Calculated properties

Bi3Pt2IrMg3 (P3m1, trigonal) | r2SCAN+rVV10 | bulk modulus B0 97 GPa
Sn3RhCo3Ge3Te6 (R3, rhombohedral) | r2SCAN | bulk modulus B0 85 GPa
In10ZnCs8 (P4/nnc, tetragonal) | r2SCAN | bulk modulus B0 11 GPa
Ba11InSb2As7 (Iba2) | r2SCAN+rVV10 | bulk modulus B0 31 GPa
KCsI2 (P4/nmm, tetragonal) | r2SCAN+rVV10 | bulk modulus B0 12 GPa
NbKS2 (P63/mmc, hexagonal) | r2SCAN+rVV10 | bulk modulus B0 82 GPa
NiNa5O4 (Pbca, orthorhombic) | r2SCAN+U | bulk modulus B0 54 GPa
CuNi3Fe4 (I4/mmm, tetragonal) | r2SCAN | bulk modulus B0 189 GPa
SnNi2Li (Fm-3m, cubic) | r2SCAN | bulk modulus B0 123 GPa
ClF8As (C2/c, monoclinic) | r2SCAN+rVV10 | bulk modulus B0 14 GPa
In2Cs3As3 (C2/m, monoclinic) | r2SCAN+rVV10 | bulk modulus B0 18 GPa
Mo4La3O12 (P1, triclinic) | r2SCAN+U | bulk modulus B0 171 GPa
TiNi2O4 (Fd-3m, cubic) | r2SCAN+U | bulk modulus B0 196 GPa
TiCuNa2O4 (P-1, triclinic) | r2SCAN+U | bulk modulus B0 113 GPa
Mg4Pt2H (I-42m) | PBEsol | bulk modulus B0 88 GPa
NbNaO3 (Pc, monoclinic) | PBEsol | bulk modulus B0 106 GPa; vs lab value: NbNaO3 (Pbcm): bulk modulus = 157.5 GPa (298 K)
Mo2SiTeSe5 (P2, monoclinic) | r2SCAN+rVV10 | bulk modulus B0 25 GPa
ZrTi2Nb4In (P4/mmm) | r2SCAN | bulk modulus B0 128 GPa
Sn2Pt2HfLu (I-42d, tetragonal) | r2SCAN | bulk modulus B0 130 GPa
ScGeTe3 (R-3, rhombohedral) | r2SCAN | bulk modulus B0 18 GPa
AlS (C2/m, monoclinic) | r2SCAN | bulk modulus B0 17 GPa
AuTlS (Pmma, orthorhombic) | r2SCAN | bulk modulus B0 28 GPa
MnMgF6 (R-3, rhombohedral) | r2SCAN+U | bulk modulus B0 32 GPa
NiPdO3 (R-3) | r2SCAN | bulk modulus B0 209 GPa
BeGeO3 (Aem2, orthorhombic) | r2SCAN | bulk modulus B0 90 GPa
Al7ZnSc3Ge (P-1, triclinic) | r2SCAN | bulk modulus B0 92 GPa
NbAlMg2O6 (R3, rhombohedral) | r2SCAN | bulk modulus B0 175 GPa
NbCsO2F2 (Pc, monoclinic) | r2SCAN | bulk modulus B0 53 GPa
Tc2Cr3C4 (P63/mmc, hexagonal) | r2SCAN | bulk modulus B0 354 GPa
W2OsTe4 (P-1, triclinic) | r2SCAN+rVV10 | bulk modulus B0 51 GPa
POBr (P212121, orthorhombic) | r2SCAN+rVV10 | bulk modulus B0 13 GPa
Al8Ir16HfSc7 (Fm-3m, cubic) | r2SCAN | bulk modulus B0 216 GPa